Calculated properties

Calculations on ordered W0.5Mo0.5Te2 [P-6m2] with rVV10 yield a cell parameter a of 3.598 angstrom and a lattice parameter c of 14.24 angstrom.